formula, symmetry, functional, frequency of the lowest Γ-point optical mode (negative values denote imaginary frequencies) [cm-1]
GeO₄V, "I4₁md, no. 109", CHGNet 0.3.0 (machine-learned potential), 110.5
FNiO₂, "C222₁, no. 20", DFT (r2SCAN), 147.0
MgZnSi2O6, C2/c, rigid-ion Morse (force field), 115.4
Li3CuCl4, R3m, DFT-PBEsol, 33.69
RbBeCl3, Cmc21, PET-OMAD-S (machine-learned potential), 31.24
RbSnTe2S, P-1, DFT-PBEsol, 29.27
GaIn₂N₅Sc₂, "C2/m, no. 12", SevenNet-l3i5 (machine-learned potential), 63.17
AuHfNb, "P4/nmm, no. 129", SevenNet-0 (machine-learned potential), 29.86
Ge₂Hf₂Pt, "C2/m, no. 12", DFT-PBEsol, 65.03
Al₄Ni₅Zr, "P4/mmm, no. 123", EAM (force field), 65.24
CuMnNi₂, "I4/mmm, no. 139", PET-OMat-S (machine-learned potential), 191.8
AsGe₂Pd₆, "P6̄2m, no. 189", DFT-PBEsol, 67.72
W2Mo2Co, Cm, EAM (force field), 128.8
InLa₂Zn, "P4/mmm, no. 123", DFT-PBEsol, 81.53
Al₅CoCu₂Ni₂, "P4mm, no. 99", PET-OMat-S (machine-learned potential), 86.60
Cr₃V, "Cmcm, no. 63", PET-OMat-S (machine-learned potential), 209.9
F₃GeK, "P2₁/m, no. 11", DFT-PBEsol, 44.34
Ag₃CuLa₄, "P4/mmm, no. 123", PET-OMAD-S (machine-learned potential), 32.66
ScNbGe, P4/nmm, AM05, 125.9
Ag₆Au₈Pt, "R3̄, no. 148", PET-OMAD-S (machine-learned potential), 20.78
AgCa₂N, "Cmcm, no. 63", PET-OMAD-S (machine-learned potential), 51.22
AgBaSi, "Immm, no. 71", PET-OMat-S (machine-learned potential), 53.92
Fe₃Ni₇, "C2/m, no. 12", DFT-PBEsol, 133.8
AgCl₃Mg, "P2₁/m, no. 11", DFT-PBEsol, 16.51
AlN₂SiTi₄, "P6̄m2, no. 187", PET-MAD-S 1.6 (machine-learned potential), 117.4
CaN₆Y₃Zr₂, "C2/m, no. 12", PET-OMAD-S (machine-learned potential), 129.6
LuBiO4, P21/c, SevenNet-0 (machine-learned potential), 48.30
S₂Se₂V₅, "C2/m, no. 12", PET-OMat-S (machine-learned potential), 121.1
ScPt5Zn4, P4/mmm, PET-OMat-S (machine-learned potential), 42.15
Ge₄Ti₃Zr₂, "P2₁/c, no. 14", SevenNet-0 (machine-learned potential), 74.28
AgAsO₃, "C2/m, no. 12", MACE-MPA-0 (machine-learned potential), 55.87
WRh, P4/mmm, DFT-PBEsol, 142.8